Simulation summary

compound & space group & system & method & remark & result \\
\hline
rutile GeO2 & P42/mnm & W on Ge's site, charge +2, no free-carrier scattering, 1e20 defects/cm³, 300 K, relaxation-time approximation & PBEsol (partly with r2SCAN force constants) + T-matrix and Boltzmann transport & the same calculation in r2SCAN missed its lab check on dopants that give free carriers; the defect's scattering is probably a little low; rough, as a distortion around the defect is nearly unstable & frequency at which the cumulative κ_L reaches 50% of its total 3.7 THz; phonon MFP at 50% thermal conductivity accumulation 40 nm \\
wurtzite Zn0.67Mg0.33O in which Na replaces 8.33% of the cations and 4.17% of the O sites are left vacant for charge compensation & - & stress-free, one quasi-random Zn28Mg16Na4O46 cell, uniform polarization reversal through the layered hexagonal structure & DFT (LDA) & the same calculation in r2SCAN+rVV10 missed its lab check; real films switch at far lower fields & ideal coercive field from the steepest point of the switching energy profile, forward 10.9 MV/cm; E_c,int from the path's maximum slope, backward direction 10.8 MV/cm \\
interstitial Ge defect in the near-interface region of a HfO2/SiO2/Si0.75Ge0.25(001) stack with the Si0.75Ge0.25 strained to match Si & - & 1.4 Å into the amorphous SiO2 from interface 4, the lower (001) face of Si0.75Ge0.25 against SiO2, bonded to 3 O at charge +2, bonded to 1 H + 1 O + 2 Si at charge 0, Fermi level at the VBM of Si0.75Ge0.25, against Ge & hybrid DFT (HSE06) & one site in one model; not checked against measurements & defect formation energy in charge state +2 2.46 eV \\
Hf on Mo's site in a stack of amorphous Al2O3 between Mo(110) electrodes with 6.2 more O per nm² & - & in the electrode's outer plane at interface 1, at a site bonded to 6 Mo + 3 O, 8.9×10¹³ per cm² & hybrid DFT (HSE06) & one site in one model; only its sign was checked against measurements & change in the barrier to electrons at the gate electrode (positive when the effective work function goes up) -0.03 eV \\
α-cristobalite SiO2(101) surface with 4.9 single silanol groups/nm² & - & reaction In-O-H* + Sn(NMe2)4 → In-O-Sn(NMe2)3* + HNMe2 (next cycle's ligand exchange; following O-H* + InMe3 → O-InMe2* + CH4 and then O-InMe2* + H2O → O-InMe(OH)* + CH4 and then O-InMe(OH)* + H2O → O-In(OH)2* + CH4; the grafted In is bonded to one O and one OH of the surface), 1.63 nm² cell & rev-vdW-DF2//r2SCAN+rVV10 & r2SCAN+rVV10 missed its lab check on barriers; a barrierless path may exist; a higher saddle may lie on the way; a lower path may exist; the starting surface has a lower form & activation energy from the adsorbed state 0.52 eV; transition state energy E_TS referenced to the non-interacting reactants -1.50 eV; reverse barrier from the adsorbed products 0.56 eV; overall barrier E_b (biggest climb from any state to a downstream state, up to and including desorption) 0.64 eV \\
a-GaZnO (Ga:Zn = 1:2) & - & O atom (bonded to 2 Ga and 1 Zn; 3.73 Å from the defect) at an O vacancy holding one H (charge -1; as H on metal; the missing O was bonded to 1 Ga and 3 Zn; nearest metals Ga at 1.7 Å, Zn at 1.9 Å, Zn at 2.1 Å, Zn at 2.3 Å and Ga at 3.5 Å) & DFT (r2SCAN) & such values missed their lab check; a learned potential made the glass; metals trap two of the electrons, and in HSE06 such forms are almost never as stable as charge +1 & ¹⁷O C_Q 5.98 MHz; asymmetry parameter of the nuclear quadrupole interaction 0.44 \\
TiB2 & P6/mmm & dissolved Ge, rich limits set by the pure elements or spontaneous vacancies, ignoring other compounds & optB86b-vdW on r2SCAN geometries & the same calculation in r2SCAN missed its lab check; may not be converged with the cell's size; this route is in doubt & activation energy for Ti-vacancy-mediated diffusion at equilibrium under Ti-rich conditions, referenced to the most stable site 13.73 eV; equilibrium activation energy Q for diffusion via Ti vacancies in the B-rich limit, measured from its lowest-energy site 6.06 eV \\
pristine Si(100) in the p(2×2) asymmetric-dimer structure & - & band of the rock of CH3 bonded to Si (mixed with the antisymmetric Si-C stretch of CH3 bonded to Si; the 2nd highest in wavenumber of 3 such; one mode per cell) at the reacting site after the step SiMe3Cl → SiMe3* + Cl*, 1.2 nm² cell & r2SCAN+rVV10 & the product may have lower forms & proportion of the band due to the named motion 56 % \\
(0001) surface of α-Al2O3, hydroxylated with 15.3 bridging OH per nm² & - & reaction O-H* + O-Ta(NtBu)(NEt2)2* → (O)2Ta(NtBu)(NEt2)* + HNEt2 (later ligand exchange; following O-H* + Ta(NtBu)(NEt2)3 → O-Ta(NtBu)(NEt2)2* + HNEt2; the grafted Ta is bonded to one O and two OH of the surface), 1.37 nm² cell & rev-vdW-DF2//r2SCAN+rVV10 & r2SCAN+rVV10 missed its lab check on barriers; the path ends above the lowest product, and the step's own rise may be far lower & overall barrier E_b (biggest climb from any state to a downstream state, up to and including desorption) 1.79 eV \\
amorphous oxide with a metal composition of In:Ga:Zn = 5:1:6 & - & 12 non-hydroxyl O atoms (those within 4 Å of the defect) at interstitial H (charge +1; as a hydroxyl; nearest metals Zn at 2.4 Å, Zn at 2.4 Å, In at 2.6 Å, Ga at 2.7 Å and In at 2.9 Å) & DFT (r2SCAN) & not checked against measurements; a learned potential made the glass; without the cell's charged background, about 0.2 eV higher per unit of positive charge & mean O 1s binding energy shift in the initial-state approximation, relative to the same atoms without the defect 0.14 eV \\
O diffusion along the coincidence interface of W(001) with TiN(001) & - & matched at 8:9 surface cells, rotated by 45°, TiN strained by -0.2% and -0.2% & DFT (PBEsol) & the same calculation in r2SCAN missed its lab check; an idealized interface & substitutional O energy relative to the most stable O site there 0.72 eV; ΔE(O_i) relative to the most stable O state there 0.00 eV \\
interstitial O near the interface of SiO2 on Si0.5Ge0.5(001) strained to Si & - & 0.8 Å into the Si0.5Ge0.5 from interface 2, bonded to 2 Si at charge 0, bonded to 2 Si at charge -2 & hybrid DFT (HSE06) & one site in one model; its rebonding leaves an atom further out short of a bond; its depth differs with its charge & total spin magnetic moment (q = -1) 1 μ_B; shortest interatomic distance from the O atom to a bonded neighbour, Si, charge state -1 1.649 Å; IAO atomic charge of O for the defect in charge state -1 -0.94 e; largest atomic Hirshfeld spin population, on Ge, charge state -1 0.26 μ_B \\
wurtzite BeO & P63mc & vacancy of O, net spin 0 μB at charge 0 and 1 μB at charge -1 & DD-r2SCAN & one charge is never the lowest (negative U); such values missed their lab check & Franck–Condon relaxation energy in charge state 0 after a vertical transition from charge state -1 1.75 eV; S_HR in charge state 0, from the geometry of charge state -1 20; accepting-mode phonon energy ħΩ for charge state 0, along the 0/-1 configuration coordinate 80 meV; Franck–Condon relaxation energy in charge state -1 after a vertical transition from charge state 0 1.55 eV; S_HR in charge state -1, from the geometry of charge state 0 18; accepting-mode phonon energy ħΩ for charge state -1, along the 0/-1 configuration coordinate 77 meV \\
clean (100) surface of TiN & - & surface Ti atom (bonded to 5 N, and to Al of the adsorbate; 0.1 Å below the adsorbate-free surface's top heavy atom) beside the adsorbed product of the step AlEt3 → AlEt2* + Et*, coverage 0.86 per nm² & r2SCAN+rVV10 & the product may have lower forms & shortest Ti–N bond length 2.03 Å; longest Ti–N bond length 2.24 Å; Ti–Al bond length to the adsorbate 2.70 Å \\
rearranged form of bare β-Ga2O3(010) & - & recoil ejection of Ga from the surface, kick along the outward normal to the Ga atom, which has 4 Ga-O bonds to the surface and lies 0.29 Å below the highest atom, 1.37 nm² cell at 0 K & r2SCAN molecular dynamics & not checked against measurements; it probably comes clear as an ion, and the cost of making it neutral is counted & estimated kinetic energy remaining in the outward motion of Ga once free of the surface, given a recoil of 14.6 eV 0.94 eV \\
CaF2 & Fm-3m & O on F's site, net spin 1 μB at charge 0 and 0 μB at charge -1 & DD-r2SCAN & from an extrapolated curve; such values missed their lab check & Franck–Condon relaxation energy in charge state 0 after a vertical transition from charge state -1 2.01 eV; S_HR in charge state 0, from the geometry of charge state -1 50 \\